Simulation summary

tetragonal GaIrMnV [I-4m2, #119] by r²SCAN => mean Bader basin volume (V) 10.1 Å³, mean Bader basin volume (Mn) 11.4 Å³, mean Bader basin volume (Ir) 20.5 Å³, mean Bader basin volume (Ga) 12.9 Å³
orthorhombic Fe4Ga3Ti [Pmmm, #47] by r²SCAN => mean Bader basin volume (Ti) 10.1 Å³, mean Bader basin volume (Fe) 13.2 Å³, mean Bader basin volume (Ga) 14.6 Å³
α-plutonium sesquioxide by r²SCAN+U => mean Bader basin volume (Pu) 19.7 Å³, mean Bader basin volume (O) 15.0 Å³
monoclinic BiSe2SiY4 [P2/m, #10] by r²SCAN+rVV10 => mean Bader basin volume (Y) 16.4 Å³, mean Bader basin volume (Si) 35.3 Å³, mean Bader basin volume (Bi) 40.2 Å³, mean Bader basin volume (Se) 33.7 Å³